LaBi3O2Se4 in R3m; HSE06+D3; energy of formation -1.3 eV/atom
Ta3VCo3 in P6/mmm; DFT-r2SCAN; energy of formation -0.1 eV/atom
ScNi2B2C in I4/mmm; DFT-r2SCAN; energy of formation -0.5 eV/atom
LiLaS2 in I-4m2; DFT-HSE06; energy of formation -2.0 eV/atom
LiI in P3m1; DFT-HSE06; energy of formation -1.3 eV/atom; vs experimental value: LiI (Fm-3m): formation enthalpy = -270.41 kJ/mol (298.15 K)
Mn3Ir8Al5 in Pm-3m; DFT-r2SCAN; energy of formation -0.8 eV/atom
Ge(SeO3)2 in P2_1/c; DFT-PBE; energy of formation -1.0 eV/atom
HfNiBi in F-43m; DFT-r2SCAN; energy of formation -0.2 eV/atom
BaPt3ZnSi4 in Cmcm; DFT-PBEsol; energy of formation -0.7 eV/atom
PmCo5 in P6/mmm; DFT-r2SCAN; energy of formation 0.0 eV/atom
Cs3AuSn4 in Pmmn; DFT-PBE; energy of formation -0.4 eV/atom
LiMnSi2O6 in P2_1/c; r²SCAN+U; energy of formation -2.7 eV/atom
Cs4K2(O2)3 in Immm; DFT-r2SCAN; energy of formation -1.1 eV/atom
Li2PtO2 in Immm; DFT-r2SCAN; energy of formation -1.4 eV/atom
KMgPO4 in I-4; DFT-HSE06; energy of formation -2.6 eV/atom
AuCu3-type GdSn3; DFT-r2SCAN; energy of formation -0.4 eV/atom; vs experimental value: formation enthalpy = -49.65 kcal/mol (AuCu3 type)
RbLi2F3 in I4/mmm; r²SCAN0; energy of formation -3.1 eV/atom
Yb2InSi2 in P4/mbm; DFT-r2SCAN; energy of formation -0.6 eV/atom
Rb2CuCoCl6 in I4/mmm; r²SCAN+rVV10; energy of formation -1.5 eV/atom
Ra2SbI in Fm-3m; HSEsol; energy of formation -1.4 eV/atom
La4N2S3 in Pnnm; r²SCAN+rVV10; energy of formation -2.2 eV/atom
SrLu2HfO6 in R3; DFT-r2SCAN; energy of formation -3.7 eV/atom
TeSeO4 in P21; r²SCAN+rVV10; energy of formation -0.9 eV/atom
LuFe2O4 in P1; r²SCAN+U; energy of formation -2.4 eV/atom
Na2MnTe2 in Ibam; DFT-r2SCAN; energy of formation -1.0 eV/atom
Y2(BO3)Cl3 in P-62m; r²SCANh; energy of formation -2.8 eV/atom
Cs3NaW2O8 in P-3m1; DFT-HSE06; energy of formation -2.2 eV/atom
Mg4Ni3Zn3 in P6_3/mmc; DFT-r2SCAN; energy of formation -0.2 eV/atom
Li3ScCl6 in C2; r²SCAN+rVV10; energy of formation -2.3 eV/atom
Mn4Be3 in P6/mmm; DFT-r2SCAN; energy of formation -0.1 eV/atom
CaTiO3 in P4/mbm; DFT-HSE06; energy of formation -3.3 eV/atom; vs experimental value: CaTiO3 (Pnma): formation enthalpy = -1660 kJ/mol (298 K)
CsTl3Br4 in R-3m; r²SCAN+rVV10; energy of formation -1.2 eV/atom